Computed values

r²SCAN+rVV10 predicts that the ligand transfer F* + Hacac → acac* + HF, which hands acac to a top Si atom (originally bonded to 3 O and 1 F) on α-cristobalite SiO2(101) with 4.9 F per nm² (1.63 nm² cell) has a Bader charge of the reacting Si atom at the transition state of 3.37 e, a Bader charge of the reacting F atom at the transition state of -0.79 e and a Bader charge of the reacting H atom at the transition state of 0.70 e.